Calculated properties

DFT-HSE06 predicts that Cd2Hg3Te5 (space group I-4m2) has a computed VBM–CBM gap of 0.54 eV.

DFT-PBEsol gives Au5CoCu4Bi2 (space group Cm) (remark: not the ground state) a computed VBM–CBM gap of 0.00 eV.

DFT-HSE06 gives GeTiO3 (space group P4mm) (at 4 GPa) a computed VBM–CBM gap of 2.69 eV.

DFT-HSE06 gives Nb4Mo2Si3Ge (space group Amm2) a computed VBM–CBM gap of 0.00 eV.